1. 6-layer WS₂ (stacking AbA/CaC/AbA/CaC/AbA/BcB), stacking written from the bottom layer up, anion sites capitalized: HSE06 on r²SCAN+rVV10 geometries (remark: not checked against measurements) fraction of the VBM probability density in layer 6 from the bottom 6 %, E_C(K) − E_vac,top -3.900 eV, CBM weight on layer 1 from the bottom 0.00 %, CBM weight on layer 2 from the bottom 50 %, CBM weight on layer 3 from the bottom 0.00 %, CBM weight on layer 4 from the bottom 50 %